Computed values

formula & space group & system & theory & result \\
\hline
AgCuIn4 & I422 & - & GGA-PBE & DOS within ~0.2 eV of E$_F$ 0.412 states/eV per atom \\
As$_2$LaRh$_2$ & P4/nmm, No. 129 & - & WC & DOS within ~0.2 eV of E$_F$ 0.702 states/eV per atom \\
beta-tungsten diphosphide & - & (010) face, 22.3 Å thick film & revPBE & DOS within ~0.2 eV of E$_F$ 0.278 states/eV per atom \\
B20 NiSi & P213 & (001) surface, 11.2 Å film & LDA & DOS within ~0.2 eV of E$_F$ 0.325 states/eV per atom \\
Co$_2$HfSi$_2$W & Pmc2$_1$, No. 26 & (010) face, 21.2 Å thick film & LDA & DOS within ~0.2 eV of E$_F$ 0.613 states/eV per atom \\
NbS$_2$Se$_2$W & Cm, No. 8 & - & PBE+D3(BJ) & DOS within ~0.2 eV of E$_F$ 0.497 states/eV per atom; VRH shear modulus G 41.89 GPa; E$_{Hill}$ 101.6 GPa \\
rock-salt SnP & Fm-3m & (001) surface, 16.8 Å film & GGA-PBE & DOS within ~0.2 eV of E$_F$ 0.488 states/eV per atom \\
MnAlGe & - & (001) film, about 12 Å thick, with Ga for the outermost Al & GGA-PBE & DOS within ~0.2 eV of E$_F$ 0.441 states/eV per atom; spin polarization near the Fermi level 12.26 %; largest local spin magnetic moment μ$_{spin}$ 2.340 μ_B \\
FeB-type lanthanum monosilicide & Pnma, No. 62 & - & WC & DOS within ~0.2 eV of E$_F$ 0.908 states/eV per atom \\
monoclinic cobalt monogermanide & - & - & GGA-PBEsol & DOS within ~0.2 eV of E$_F$ 0.564 states/eV per atom \\
Al$_3$Cu$_2$ & Immm, No. 71 & (001) face, 20.8 Å thick film & LDA & DOS within ~0.2 eV of E$_F$ 0.305 states/eV per atom \\
WC-type NbN & P-6m2 & (11-20) surface, 5.9 Å film & PW91 & DOS within ~0.2 eV of E$_F$ 0.604 states/eV per atom \\
CoFe$_3$ & Cmmm, No. 65 & (010) face, 4.0 Å thick film & LDA & DOS within ~0.2 eV of E$_F$ 1.034 states/eV per atom; spin polarization near the Fermi level -45.27 %; largest local spin magnetic moment μ$_{spin}$ 2.590 μ_B \\
fct CoPt & - & (110) face, 7.6 Å thick film & GGA-PBE & DOS within ~0.2 eV of E$_F$ 1.497 states/eV per atom; spin polarization near the Fermi level -65.83 %; largest local spin magnetic moment μ$_{spin}$ 2.088 μ_B \\
GaIn$_2$SeTe$_2$ & P3m1, No. 156 & - & revPBE & DOS within ~0.2 eV of E$_F$ 0.380 states/eV per atom \\
Hf2TiCN2 & P3m1 & (11-20) surface, 9.5 Å film & rev-vdW-DF2 & DOS within ~0.2 eV of E$_F$ 0.391 states/eV per atom \\